Computed values

Task: estimate the r²SCAN result for an O atom (bonded to 3 In and 1 Zn; 3.06 Å from the defect) at an O vacancy (charge +2; the missing O was bonded to 2 In and 2 Zn; nearest metals Zn at 2.4 Å, In at 2.4 Å, In at 2.4 Å, Zn at 2.9 Å and Zn at 3.4 Å) in amorphous In-Ga-Zn oxide (In:Ga:Zn = 1:1:4) (remark: such values missed their lab check; a learned potential made the glass).
Answer: ¹⁷O QCC (C_Q) -3.01 MHz and asymmetry η<sub>Q</sub> of the quadrupole coupling tensor 0.80

Task: estimate the detailed balance with unit sticking on r²SCAN+rVV10//rev-vdW-DF2 result for Co(CH<sub>2</sub>CHCH<sub>2</sub>)(CO)<sub>3</sub> on Si-terminated CoSi<sub>2</sub>(111) (remark: the same calculation in rev-vdW-DF2 missed its lab check on binding energies; an adsorbed state has a lower form, perhaps behind a barrier).
Answer: lg(k<sub>des</sub>/s⁻¹) at T = 200 °C 11.3, lg(k<sub>des</sub>/s⁻¹) at T = 300 °C 12.2 and lg(k<sub>des</sub>/s⁻¹) at T = 400 °C 12.9

Task: estimate the rev-vdW-DF2 result for the *Ta(NH<sub>2</sub>)Br<sub>3</sub> + *H → *Ta(NH<sub>2</sub>)Br<sub>2</sub> + *HBr step over N-terminated ε-phase TaN(10-11) (remark: this method puts whole depositions too far uphill).
Answer: energy change of the surface reaction, each species adsorbed on its own 2.11 eV

Q: What does r²SCAN on HSE06 geometries give for the V<sub>Si</sub>-V<sub>Ge</sub> associate in zinc-blende Si<sub>0.5</sub>Ge<sub>0.5</sub> (an ordered alloy, charge -3, spin 1/2, about C1 symmetry, nucleus: Ge with 3 Si at 2.42 to 2.44 Å, with the most spin) (remark: sensitive to the k-mesh; the isotropic part lacks core polarization)?
A: The ⁷³Ge Fermi contact hyperfine interaction is -176 MHz and the ⁷³Ge dipolar hyperfine constant T (A∥ = a<sub>iso</sub> + 2T) is -10.8 MHz.

Q: What does r²SCAN-D4//ωB97X-D3(BJ) give for the gas-phase dissociative ionization e⁻ + MgCl(SMe) → MgCl⁺ + SMe + 2 e⁻ (remark: not checked against measurements)?
A: The E<sub>th</sub> (thermochemical, 0 K) is 10.80 eV.

Q: What does r²SCAN+rVV10 give for the etch step (*O)2SiF2 + COF2(g) → (*O)SiF3 + *OCOF (COF2 breaking the Si-O back bond) on fluorine-terminated (0001) surface of α-quartz SiO<sub>2</sub> (9.7 F atoms per nm²) (1.44 nm² surface cell) (remark: not checked against measurements)?
A: The energy change on adsorption of the intact reactant (negative if bound) is -0.30 eV, the reaction energy from separated reactants to product is 0.45 eV and the reaction energy E<sub>rxn</sub> of product formation at the best site located, referenced to infinitely separated reactants is 0.29 eV.

Task: estimate the r²SCAN with half a core hole result for an O atom (neighbours Ga at 1.93 Å (which has 4 O), Zn at 2.01 Å (5 O), Zn at 2.06 Å (4 O), In at 2.23 Å (6 O); 3.59 Å from the defect) at an O vacancy (charge +2; the missing O was bonded to 1 In and 3 Zn; nearest metals Zn at 2.0 Å, In at 2.2 Å, Zn at 2.4 Å, Zn at 2.7 Å and Zn at 3.3 Å) in amorphous InGaZnO<sub>4</sub> (spectrum broadened by 1 eV, photon energies calibrated using the experimental ZnO peak) (remark: such values missed their lab check; a learned potential made the glass; includes a lasting rearrangement of the glass).
Answer: photon energy at which the O K-edge absorption cross section first reaches 0.25 Mb 532.14 eV, O K-edge absorption centroid position in the 528–548 eV window 538.69 eV, O K-edge XANES peak energy (peak 1 of 4) 534.4 eV, O K-edge photoabsorption peak location (no. 2 of 4) 537.6 eV, O K-edge absorption peak energy (3rd of 4 peaks) 540.3 eV and O K-edge XAS peak position (4th of 4 peaks) 543.4 eV

Task: estimate the transition-state theory on r²SCAN+rVV10 result for the reaction P-O + NH3 → P-NH2 + H-O of one molecule with one P-O bond in Si<sub>32</sub>P<sub>4</sub>O<sub>74</sub> model of phosphosilicate glass with one phosphorus atom per eight silicon atoms (attack on the P of an PO4 unit at one 1.59 Å bond chosen for a low saddle point, leaving O shared by 2 P with a bridging angle of 132°) (remark: not checked against measurements; the glass is a bond-switching model; the highest of 2 saddles; rough, as the saddle's unstable mode wasn't resolved; a higher saddle may lie on the way; no tunnelling or back reaction).
Answer: log10(A/s⁻¹) at 900 °C (ZPE term included in A) 11.2

Task: estimate the ωB97M-V/SMD//B3LYP-D4 result for Ge-Si bond oxidation in an aqueous medium with H<sub>2</sub>O<sub>2</sub> as the oxidizing agent (SiGe represented by a GeHF<sub>2</sub>-SiH<sub>3</sub> cluster) (extra explicit H2O: 3, etchant: 1 mol/L, reaction type: multistep oxidation) (remark: this method missed its lab check; ωB97M-V's barriers for Ge and SiGe are far above those from measured etch rates).
Answer: Gibbs free energy barrier at 25 °C (largest rise from the reactants or any preceding minimum) 85.4 kJ mol⁻¹, log10 of the Eyring rate constant per bond (s⁻¹) at 25 °C and 1 M etchant -2.2 and log k<sub>2</sub> (Eyring, per bond, k<sub>2</sub> in M⁻¹ s⁻¹, 25 °C, infinite dilution) -2.2

Task: estimate the CCSD(T)//PBE0-D3(BJ) result for the gas-phase reaction GaF3 → GaF2 + F (remark: not checked against measurements).
Answer: BDE at 298 K 506.8 kJ mol⁻¹

Q: What does r²SCAN give for an O atom (bonded to 3 In; to 4 In without the defect; 1.78 Å from the defect) at an O vacancy (charge +2; the missing O was bonded to 4 In; nearest metals In at 2.1 Å, In at 2.2 Å, In at 2.9 Å, In at 3.0 Å and In at 3.9 Å) in amorphous In<sub>2</sub>O<sub>3</sub> (remark: such values missed their lab check; a learned potential made the glass)?
A: The ¹⁷O QCC (C_Q) is 5.88 MHz and the asymmetry η<sub>Q</sub> of the quadrupole coupling tensor is 0.26.

Q: What does LAK on r²SCAN geometries give for heavily thallium-doped SiGe (F-43m, 1.5×10²¹ dopant atoms/cm³ on 6.25% of the silicon sites) (ordered alloy, periodic dopants in charge state q = 0, undoped lattice parameters from r2SCAN, w/o SOC) (remark: not checked against measurements)?
A: The number of free holes per dopant atom is 1.

Q: What does HSE06 + Boltzmann transport with a constant mean free path give for V3CAs (space group Cmcm) (r2SCAN structure, axes a < c < b) (remark: the same calculation in r2SCAN missed its lab check)?
A: The effective carrier density derived from the magnitude of the averaged Hall coefficient at 295 K is 3.54 ×10²² cm⁻³ and the Hall mobility per nm of mean free path at 295 K is 1.35 cm²/(V s).

Task: estimate the HSE06 on r²SCAN geometries result for a Ga atom (neighbours O at 1.80, 1.87 and 2.09 Å; nearest metal Zn at 3.10 Å; 1.73 Å from the defect) with the most spin in its sphere at an O vacancy (charge +1; the missing O was bonded to 1 In and 2 Ga; nearest metals Ga at 1.7 Å, In at 2.1 Å, Ga at 2.3 Å, Ga at 3.2 Å and Ga at 3.7 Å) in amorphous In-Ga-Zn oxide (In:Ga:Zn = 2:3:1) (remark: not checked against measurements; a learned potential made the glass; this method's Ga and In couplings were 30 to 70% too small in two measured radicals; the isotropic part lacks core polarization; this form is never the stable one in HSE06).
Answer: a<sub>iso</sub> for ⁶⁹Ga 2623 MHz, principal ⁶⁹Ga hyperfine coupling constant of smallest magnitude 2552 MHz, principal ⁶⁹Ga HFCC (middle in magnitude) 2554 MHz and ⁶⁹Ga HFC tensor principal value of greatest magnitude 2762 MHz

Q: What does r²SCAN+rVV10 give for a free-standing (001) film of 5 cation layers cut from non-polar orthorhombic (Pbcn) ZrO2 (indexed on a 5.0 × 5.6 × 5.2 Å cell, bare) (remark: not checked against measurements; the Pbcn crystal isn't quite a minimum)?
A: The mean Bader charge of the cations in cation layer 1 from the higher-vacuum-level face is 2.58 e, the mean Bader charge of the cations in cation layer 2 from the higher-vacuum-level face is 2.66 e, the mean Bader charge of the cations in cation layer 3 from the higher-vacuum-level face is 2.68 e, the mean Bader charge of the cations in cation layer 4 from the higher-vacuum-level face is 2.68 e and the mean Bader charge of the cations in cation layer 5 from the higher-vacuum-level face is 2.62 e.

Q: What does scalar-relativistic r²SCAN give for an isolated pair of neutral Mg and In atoms (lowest electronic state found, head-on collision, by centre-of-mass energy) (remark: not checked against measurements)?
A: The distance of closest approach at 1 eV is 2.194 Å, the distance of closest approach at 3 eV is 1.960 Å, the distance of closest approach at 10 eV is 1.604 Å, the distance of closest approach at 30 eV is 1.294 Å, the distance of closest approach at 100 eV is 1.007 Å and the distance of closest approach at 300 eV is 0.764 Å.

Task: estimate the LAK on r²SCAN geometries result for an O atom (bonded to 1 In and 3 Zn; 3.32 Å from the defect) at an O vacancy (charge 0; the missing O was bonded to 1 Ga and 2 Zn; nearest metals Ga at 1.5 Å, Zn at 1.6 Å, Zn at 1.7 Å, Zn at 3.2 Å and Ga at 3.3 Å) in amorphous In-Ga-Zn oxide (In:Ga:Zn = 1:1:2) (remark: such values missed their lab check; a learned potential made the glass).
Answer: ¹⁷O QCC (C_Q) -2.99 MHz

Task: estimate the HSE06 on r²SCAN geometries result for vacancy-mediated migration of W in Ti<sub>2</sub>AlN (space group No. 194) (on the Al sublattice, in a pair with one Al vacancy) (remark: not checked against measurements; a hybrid on so coarse a k-mesh is unreliable in a metal; activation energies built on it missed their lab check).
Answer: migration barrier within the (001) plane 1.33 eV and E<sub>saddle</sub>,max (solute hops) − E<sub>min</sub> (solute–vacancy pair) 1.33 eV

Q: What does LAK with a full core hole on r²SCAN geometries give for an O atom (neighbours Zn at 1.95 Å (which has 4 O), Zn at 2.07 Å (4 O), Zn at 2.08 Å (4 O), In at 2.11 Å (5 O); 2.44 Å from the defect) at an O vacancy (charge 0; the missing O was bonded to 3 In and 1 Zn; nearest metals In at 2.0 Å, In at 2.0 Å, In at 2.7 Å, Zn at 2.7 Å and Zn at 2.9 Å) in amorphous In-Zn oxide (In:Zn = 1:3) (remark: such values missed their lab check; a learned potential made the glass; it may ionize in a larger cell)?
A: The O K-edge NEXAFS onset shift referenced to the same atom without the defect is -0.12 eV and the defect-induced shift of the same atom's O K-edge absorption centroid is -0.34 eV.

Q: What does unimolecular rate theory on PBE0-D3(BJ) give for gaseous Rh(CH2CHCH2)(CO)2 (10 Pa in 100 Pa of N2) (remark: the same calculation in ωB97M-V missed its lab check on main-group rates)?
A: The upper bound on the total one-step unimolecular decomposition rate constant, as log10(k/s⁻¹), at 100 °C is -9.7, the upper bound on the total one-step unimolecular decomposition rate constant, as log10(k/s⁻¹), at 200 °C is -3.8, the upper bound on the total one-step unimolecular decomposition rate constant, as log10(k/s⁻¹), at 300 °C is 0.0, the upper bound on the total one-step unimolecular decomposition rate constant, as log10(k/s⁻¹), at 400 °C is 2.5 and the temperature for an upper-limit total one-step unimolecular decomposition rate of 0.01 s⁻¹ is 245 °C.

Q: What does r²SCAN give for a free-standing 3.02 nm thick (0001) film of MoP (space group No. 187) (19-layer slab, Mo-terminated on both sides)?
A: The DOS at E<sub>F</sub> is 0.498 states/(eV atom).

Q: What does HISS + transition-state theory with r²SCAN prefactors give for V_O in amorphous In-Ga-O (In:Ga = 1:5 at. ratio) (S7 (180-atom structural model)) (remark: a learned potential made the glass; not checked against measurements)?
A: The E<sub>a</sub>(D) of the defect (q = +2, 100–400 °C) is 1.14 eV and the log10 of the diffusion prefactor in cm²/s (charge +2, 100 to 400 °C) is -2.8.

Q: What does r²SCAN give for one N atom replacing one O atom in amorphous Ga-Zn oxide (Ga:Zn atomic ratio 1:1) (O site, originally CN = 3 with r(O–Ga) = 1.84, 1.86 Å and r(O–Zn) = 1.94 Å) (remark: a learned potential made the glass; not checked against measurements, and a related check on crystals missed; the RPA puts such levels lower in energy; one site in one model)?
A: The (+/−) thermodynamic transition level below the conduction band edge is 0.86 eV.

Q: What does HSE give for hydrogen interstitial (H_i) in amorphous Ga-Zn oxide with Ga:Zn = 1:2 (mean over 4 sites with 1×Ga + 1×Zn around each) (remark: a learned potential made the glass; not checked against measurements; in r2SCAN it would probably ionise first at some sites)?
A: The smallest activation energy for an elementary H jump between metal cations, charge state -1 is 0.95 eV.

Q: What does r²SCAN ΔSCF on r²SCAN+rVV10 geometries give for a Si atom (in I3Si; bonded to 3 I, and to O of the surface) of reacted SiI4 (split into I3Si (on O) and I (with no bond to the surface)) on amorphous Al<sub>2</sub>O<sub>3</sub> surface with OH at an areal density of 7.2 nm⁻² (coverage = 0.90/nm2) (remark: its lab check passed, but had no case like this; one small patch, and a learned potential made the glass; the surface is metastable, as it has a lower form; other products may be lower)?
A: The Si 2p3/2 BE (vs. E<sub>vac</sub> of the adsorbate-free surface, one-point calibration to experiment) is 107.83 eV.

Task: estimate the optB88-vdW//rev-vdW-DF2 result for [CH3][N]1[SiH]2[N]([CH3])[C]12[CH3] adsorbed on Co(0001) (remark: the same calculation in rev-vdW-DF2 missed its lab check on binding energies; some starts fell apart, so it may be short-lived).
Answer: adsorption Gibbs free energy ΔG<sub>ads</sub>(T, p) at T = 200 °C and p = 10 Pa, harmonic approximation -1.98 eV, adsorption Gibbs free energy ΔG<sub>ads</sub>(T, p) at T = 300 °C and p = 10 Pa, harmonic approximation -1.71 eV and adsorption Gibbs free energy ΔG<sub>ads</sub>(T, p) at T = 400 °C and p = 10 Pa, harmonic approximation -1.44 eV

Q: What does ωB97M-V//ωB97X-D3(BJ) give for the gas-phase dissociative ionization e⁻ + NbI4 → NbI3 + I⁺ + 2 e⁻ (remark: not checked against measurements; includes a large, rough spin-orbit shift)?
A: The E<sub>th</sub> (thermochemical, 0 K) is 12.91 eV.

Task: estimate the BEEF-vdW on rescaled rev-vdW-DF2 geometries result for outward diffusion of H at the stepped Ir(211) surface (1.4 H atoms/nm², from its most stable site 2.15 to 4.3 Å deep to that up to 2.15 Å deep).
Answer: overall energy barrier without zero-point correction 0.33 eV

Q: What does rev-vdW-DF2 give for the reaction H2* → 2 H* on Si-terminated tetragonal MoSi2(112) precovered with 12.1 Si per nm² (surface cell area 1.24 nm²) (remark: not checked against measurements; the surface itself rearranges; the layer rearranges into a lower form than its reference)?
A: The energy change of the surface reaction, each species adsorbed on its own is -1.09 eV.

Q: What does r²SCAN give for an ordered alloy with C on 1 of 8 N sites in AlN (space group No. 186) (wurtzite structure, neutral Al8N7C cell of symmetry Cm, in shear on (10-10) along [-12-10], other stresses relaxed) (remark: the cell distorts with no load, and only one orientation of that was followed)?
A: The total magnetic moment per 16-atom cell at 17.5% shear strain is 1 μ_B, the total magnetic moment per 16-atom cell at 21% shear strain is 0.98 μ_B, the total magnetic moment per 16-atom cell at 22.8% shear strain is 0.95 μ_B and the total magnetic moment per 16-atom cell at 24.5% shear strain is 0.84 μ_B.

Task: estimate the r²SCAN ΔSCF on r²SCAN+rVV10 geometries result for a surface Cl atom (bonded to Si; level with the adsorbate-free surface's top heavy atom; one of 2 alike) beside reacted GaEt3 (split into C4H10ClGa (with Cl from the slab, with no bond to the surface) and C2H5 (on Si)) on chlorine-passivated Si(100)-2×1 surface with a single Cl on every dimer atom (coverage = 0.85/nm2) (remark: its lab check passed, but had no case like this; other products may be lower).
Answer: Cl 2p3/2 BE (vs. E<sub>vac</sub> of the adsorbate-free surface, one-point calibration to experiment) 204.54 eV

Q: What does rev-vdW-DF2 give for W(110) with one top-layer W atom replaced by Zn?
A: The signed vertical distance of Zn above the clean slab's top atoms is 0.30 Å, the distance of Zn from the ideal lattice position is 0.30 Å, the distance between Zn and the closest W atom is 2.81 Å, the Zn Bader charge is -0.09 e and the largest host-lattice atomic displacement u<sub>max</sub> is 0.06 Å.